Calculated properties

| formula | space group | functional | remark | ΔH_mix relative to PbTe (Cmcm) and PbSe (Cmcm) [meV/atom] |
|---|---|---|---|---|
| Pb4TeSe3 | C2/m, #12 | PET-OMAD-S (machine-learned potential) | doubtful: the cell and its end members may not have kept one structure | 11.79 |